DFT results

Task: estimate the PBEsol on HSE06 geometries result for the La<sub>Hf</sub>-F<sub>O</sub> associate in m-hafnium(IV) oxide (charge +1, spin 1/2, on the O site with 3 Hf at a mean 2.08 Å, about C1 symmetry, nucleus: Hf with 7 O at 2.02 to 2.28 Å, 3.92 Å from the atom with the most spin) (remark: the isotropic part lacks core polarization).
Answer: isotropic ¹⁷⁷Hf hyperfine coupling a 0.70 MHz and axial ¹⁷⁷Hf hyperfine coupling b (A∥ = a + 2b) 3.56 MHz